Within DFT (r2SCAN), Al substituting for Si at the coincidence NiSi2–TiN interface (Si-terminated NiSi2(111), N-terminated TiN(111)) (solute on an Si site, 1.2 Å from the interface, 0.88 nm²/solute, 7:12 matched surface cells, rotated 10.9°, TiN strained by -2.8%/-2.8%) (remark: not checked against measurements; an idealized interface, with no sites tried inside the TiN) is found to have an E_seg relative to a substitutional site in bulk NiSi2 (negative if bound) of 0.41 eV.
Ru_Ni at the Σ11 (113)[1-10] symmetric tilt grain boundary in CaF2-type NiSi2 (solute at the most compressed Ni site of the GB, 1 atom per 0.72 nm²) was studied in DFT (r2SCAN) (remark: not checked against measurements), where its E_seg relative to a substitutional site in bulk NiSi2 (negative if bound) equals 0.43 eV.